Task: estimate the optB88-vdW result for MnFe3 (space group P4/mmm) (+3% biaxial strain in the (100) plane).
Answer: density of states within about 0.2 eV of the Fermi energy 1.018 states/eV per atom, average band velocity magnitude at EF 2.599 10⁵ m/s, spin polarization near the Fermi level 36.72 % and highest spin moment of any atom 2.292 μ_B

Task: estimate the DFT (LDA) result for Ti₂CN (space group R3̄m).
Answer: density of states within about 0.2 eV of the Fermi energy 0.341 states/eV per atom and average band velocity magnitude at EF 5.836 10⁵ m/s

Task: estimate the DFT-PBE result for the Co-Al-Fe compound Co₄Al₃Fe (space group P4/mmm) ((100)-plane biaxial strain: +1%).
Answer: density of states within about 0.2 eV of the Fermi energy 0.375 states/eV per atom, spin polarization near the Fermi level 50.87 %, highest spin moment of any atom 2.795 μ_B, energy relative to the unstrained structure 1.502 meV per atom and average in-plane normal stress (+ tensile, − compressive) 2.301 GPa

Task: estimate the DFT-PBE result for MnFeCoNi (space group Amm2) (on the lattice of MnFeCoPd).
Answer: density of states within about 0.2 eV of the Fermi energy 0.983 states/eV per atom, spin polarization near the Fermi level -63.48 % and highest spin moment of any atom 3.421 μ_B